[GW (G0W0@r2SCAN)] C4H12I4N2 (space group P-1), at 9 GPa: computed minimum direct band gap = 3.199 eV
[DD-r2SCANH] Y2C3N6 (space group C2/m), -2.4% biaxial strain in the (001) plane: computed minimum direct band gap = 4.379 eV
[HSE06 hybrid DFT] Ag2HgSiSe3Te (space group Cm), +1.5% biaxial strain in the (010) plane: computed minimum direct band gap = 0.813 eV, E_strain = 2.818 meV per atom, ⟨σ∥⟩ (tension positive) = 1.160 GPa
[r2SCAN meta-GGA] Cs2PdHg2Cl8 (space group C2/m), in the Tl2PdHg2Cl8 lattice: computed minimum direct band gap = 2.000 eV
[HSE06 hybrid DFT] Zn3Hg2S4Te (space group Imm2), biaxial ε∥ = -0.8%, (001) plane: computed minimum direct band gap = 0.818 eV
[RS-DDH] C4H3N3 (space group Pc): computed minimum direct band gap = 7.189 eV
[BEEF-vdW] GaB2N2P (space group P3m1): computed minimum direct band gap = 0.405 eV
[DFT-LDA] InSbSSe2 (space group P3m1), +0.5% uniaxial strain along [11-20]: computed minimum direct band gap = 0.252 eV